hexagonal Y$_{3}$Ir$_{2}$NiAl$_{3}$ (P$\bar{6}$2m, hexagonal) / HSEsol / computed band gap 0.00 eV
Lu4NO3 (Pm-3m) / DFT-r2SCAN / computed band gap 0.00 eV